a mean-field microkinetic model on optB88-vdW//rev-vdW-DF2 (worse than guessing on published processes) run on two-step (AB) thermal ALD of Mo on single-crystal Mo(110), A = MoOCl4, B = B2H6, doses: 10 Pa for 2 s then 100 Pa for 10 s, with 5 s purges (remark: this model missed its lab check; saturation is unsure, as dense layers rebuild the surface; no growth of Mo, with solid B favoured; that may be false, as this functional puts deposition too far uphill) finished: net Mo loading per cycle at T = 400 °C = 0.00 atoms/nm²